DFT results

* monoclinic HfTiSe₂Te₂ [#6], substitutional As on the Te site (next to 1 Hf and 2 Ti), 1 of 8 replaced: r2SCAN+D3(BJ) energy of substitution 0.90 eV
* ilmenite CdSnO₃, (0001) face, 20.0 Å thick film: PBEsol average distance from each atom to its closest neighbor 2.091 Å, film thickness t from the outermost nuclear positions 17.96 Å, shortest interatomic distance 2.044 Å
* monoclinic NaMg₄LaBi₄ [#10]: PBEsol formation energy from the elements -0.48 eV/atom
* orthorhombic ordered WS₀.₅Se₁.₅ [#31], 2D sheet, 2-layer: HSE06@PBE computed minimum direct energy gap 1.849 eV
* MnP-type MoAs [Pnma], (001) surface, 12.8 Å film: WC DOS within ~0.2 eV of E_F 0.753 states/eV per atom
* B1 InN, (0 0 1) face, 14.0 Å thick film: PBEsol specific surface energy 0.93 J/m²
* orthorhombic tridymite (SiO₂) [#20], (1 1 0) face, 13.2 Å thick film: LDA ionization potential 6.84 eV; vs experiment: SiO2 (amorphous): ionisation energy 9.4 eV
* YI, 2D sheet: r2SCAN DOS within ~0.4 eV of E_F 1.105 states/eV per atom
* rhombohedral ScYO₃ [#161]: PBEsol computed largest eigenvalue gap in the neighborhood of the Fermi level 4.548 eV, computed occupied-unoccupied gap 4.548 eV; vs experiment: ScYO3 (amorphous): band gap 6.0 eV (film)
* Co3Pt2Ni3 [P4mm]: r2SCAN cell parameter a 3.637 Å, unit cell dimension c 7.257 Å
* MAX-phase Ta₂GaC, (101̄0) face, 5.4 Å thick film: PBEsol computed energy band gap 0.00 eV
* trigonal CuSi₂P₃ [#156], substitutional Se on the P site (next to 4 Si), 1 of 12 replaced: PBE energy of substitution 1.12 eV